DFT results

Q: What does HSE give for tetragonal Li2 Mg3 P4 Sn1 (I-42m)?
A: The computed direct band gap is 2.30 eV and the computed band gap including spin-orbit coupling is 2.28 eV.

Task: estimate the HSE result for RbY3Hf2O9 (P21).
Answer: computed direct band gap 5.31 eV

Q: What does HSE give for hexagonal Al2 B1 C3 Ga1 (P6_3/mmc)?
A: The computed direct band gap is 3.22 eV.

Task: estimate the HSE result for rhombohedral O6 Pb1 Sr4 (R-3c).
Answer: computed direct band gap 3.68 eV and computed band gap including spin-orbit coupling 3.45 eV

Q: What does HSE give for rhombohedral Cs1 S1 Sc1 Se1 (R3m)?
A: The computed direct band gap is 3.09 eV and the computed band gap including spin-orbit coupling is 2.13 eV.

Q: What does HSE give for rhombohedral Ga1 O3 Sc1 (R-3)?
A: The computed direct band gap is 6.29 eV.

Task: estimate the HSE result for trigonal In3 K2 O6 Rb1 (P-3m1).
Answer: computed direct band gap 3.78 eV and computed band gap including spin-orbit coupling 3.69 eV

Task: estimate the HSE result for orthorhombic Ca1 In1 Se8 Y3 Zn1 (Pmc2_1).
Answer: computed direct band gap 2.71 eV and computed band gap including spin-orbit coupling 2.52 eV